Task: estimate the GGA-PBEsol result for Ga substituting for Pd (site 2 of 3) in PdSe [P42/m] (1 in 16).
Answer: lattice constant a 6.747 Å, lattice parameter c 6.898 Å, average bond length at the dopant site (4 nearest neighbors) 2.600 Å and change in average atomic volume 0.796 %

Task: estimate the r²SCAN result for C4 Cr1 Mo5 N6 Ta4 [P3m1] (well-separated dopants).
Answer: lattice constant a 5.811 Å, lattice parameter c 14.13 Å and shortest Cr–Cr distance 5.659 Å

Task: estimate the r²SCAN result for Ag1 O3 Ta1 [R-3c].
Answer: lattice constant a 5.525 Å and lattice parameter c 13.79 Å

Task: estimate the HSE result for Ag2 Ba1 Ca1 F2 S2 [P4mm].
Answer: lattice constant a 4.098 Å, lattice parameter c 9.161 Å, crystallographic density D_x 5.344 g/cm3, mean NN distance 2.549 Å and average distance d_avg from S to the 4 nearest atoms 2.678 Å

Q: What does r²SCAN give for Sr_{La} in La2 Ni1 Ru3 [R-3m] (1 out of 8)?
A: The lattice constant a is 5.291 Å, the lattice parameter c is 13.53 Å, the average bond length at the dopant site (16 nearest neighbors) is 3.190 Å and the change in average atomic volume is 0.201 %.

Task: estimate the r²SCAN result for Au_{Al} (6-fold site) in θ-Al2O3 (1 out of 12).
Answer: lattice constant a 11.50 Å, b 2.997 Å, lattice parameter c 5.798 Å, average bond length at the dopant site (6 nearest neighbors) 2.211 Å and change in average atomic volume 3.028 %

Q: What does r²SCAN give for Ru1 Si2 Ti2 [P4/mbm]?
A: The lattice constant a is 6.154 Å, the lattice parameter c is 3.833 Å, the crystallographic density D_x is 5.788 g/cm3, the mean NN distance is 2.453 Å and the minimum nearest-neighbour distance is 2.381 Å.

Task: estimate the r²SCAN result for Al1 Ta1 Y1 [P4/nmm].
Answer: lattice constant a 4.098 Å, lattice parameter c 8.093 Å, crystallographic density D_x 7.255 g/cm3, mean NN distance 2.878 Å and minimum nearest-neighbour distance 2.812 Å

Task: estimate the r²SCAN result for Ir1 Li1 Si1 Ti1 [F-43m].
Answer: lattice constant a 5.955 Å

Q: What does r²SCAN give for TaSi3C4 [P3m1]?
A: The lattice constant a is 3.151 Å and the lattice parameter c is 10.56 Å.

Q: What does r²SCAN give for Fe substituting for Al in In2Al2P3As [Cmm2] (1 in 8)?
A: The lattice constant a is 8.090 Å, the b is 8.114 Å, the lattice parameter c is 5.734 Å, the average bond length at the dopant site (4 nearest neighbors) is 2.384 Å and the change in average atomic volume is -0.183 %.

Task: estimate the HSE result for B_{C} in β-CdC2O4 (1 out of 8).
Answer: lattice constant a 6.013 Å, b 5.424 Å, lattice parameter c 6.490 Å, average bond length at the dopant site (2 nearest neighbors) 1.292 Å and change in average atomic volume 1.504 %